DFT results

tetragonal CsPb2Cl5 (I4/mcm), (001) surface, ending in half a plane of Cs over 2 Cl by r2SCAN+rVV10 => outward relaxation of surface Cs atoms relative to the slab center -0.21 angstrom
tetragonal Rb3MnH5 (110) surface (#140), outermost layer Rb, subsurface 2 H, from the bulk band edges by DFT-HSE06 => ionization potential 3.9 eV
rhombohedral Y4MgAg2Zn (10-11) surface (#166), outermost layer Y, subsurface Ag, Y and Zn by DFT-r2SCAN => work function Φ 3.1 eV
TiW7 (Im-3m), (100) surface, ending in half a plane of W over TiW3 by DFT-r2SCAN => surface formation energy 4.1 J/m²
enargite-type Cu3PSe4, As incorporated on the Se sublattice, 4b site (0.24, 0.66, 0.62), under growth conditions most favorable to the defect by r2SCAN with HSE06 band edges => formation energy for EF in the middle of the band gap 0.76 eV
two-layer pseudowollastonite (CaSiO3) (C2/c), interstitial O by r2SCAN with HSE06 band edges => transition level ε(2+/+) measured from the VBM 0.37 eV, transition level ε(2+/+) measured down from the CBM 6.17 eV, transition level ε(+/0) measured from the VBM 1.01 eV, transition level ε(+/0) measured down from the CBM 5.53 eV, transition level ε(0/2-) measured from the VBM 2.56 eV, transition level ε(0/2-) measured down from the CBM 3.98 eV
AgCd2InSe4 (I-42m), Ag vacancy, in the growth that favours it most by r2SCAN+rVV10 with HSE06 band edges => defect formation energy of the +1 charge state for EF at the valence band edge 1.40 eV, defect formation energy of the 0 charge state for EF at the valence band edge 1.06 eV, defect formation energy of the -1 charge state for EF at the valence band edge 1.13 eV
hexagonal WMoSe2S2 (#187), Cr incorporated on the W sublattice by r2SCAN+rVV10 with HSE06 band edges => transition level ε(0/-) measured from the VBM 0.84 eV, transition level ε(0/-) measured down from the CBM 0.41 eV
β-Ga2O3 (C2/m), N on O's site next to interstitial Ga by DFT-HSE06 => binding energy Eb (energy released on pairing) for N_O[-] + Ga_i[3+] -> (N_O-Ga_i)[2+] 2.22 eV, binding energy Eb (energy released on pairing) for N_O[-] + Ga_i[+] -> (N_O-Ga_i)[0] 1.05 eV
tetragonal MgRu2O6 (110) surface (#136), outermost layer 2 O, subsurface O by DFT-r2SCAN => calculated forbidden gap width at the crystal surface 0.00 eV
hexagonal HfCoGa (10-10) surface (#189), outermost layer a half layer of HfCoGa, subsurface Ga by DFT-r2SCAN => site-projected magnetic moment of the outermost Co atoms 1.44 μ_B
D022 TiAl3 (101) surface (#139), outermost layer Al, subsurface Al and Ti by DFT-r2SCAN => work function Φ 4.0 eV
triclinic C26H20N4O18Tb2 (1-10) surface (#2), outermost layer H (out of C2H2O), subsurface H, O (out of CO), H (out of CH), H (out of HO), O (out of HO), C (out of CH), C (out of CO), O, C2HO (out of C2H2O) and C by r2SCAN+rVV10 => outward relaxation of surface H atoms relative to the slab center -0.53 angstrom
CaSn(BO3)2 (R-3), Sb on Sn's site by r2SCAN with HSE06 band edges => zero-phonon line for hole capture in charge state -1 3.86 eV, E_rel (h⁺ capture at q = -1) 1.39 eV, mean energy of the phonons coupled to hole capture by a centre of charge -1 71 meV, lower bound on the Huang–Rhys factor S for hole capture in charge state -1 19.5, classical barrier for nonradiative hole capture in charge state -1 1.10 eV, free-to-bound emission peak (radiative hole capture, initial q = -1) 2.48 eV
hexagonal Ba5Al5Sn (0001) surface (#187), outermost layer Ba, subsurface BaAl by DFT-r2SCAN => work function Φ 2.2 eV
monoclinic Rh3IrGe4 (001) surface (#6), outermost layer Ge, subsurface Rh, Rh, Ge, Ge and Rh and, on the other side, outermost layer Ge, subsurface Ir by DFT-r2SCAN => averaged surface energy E_surf 1.68 J/m², mean tensile surface stress τ (in-plane average) -0.8 N/m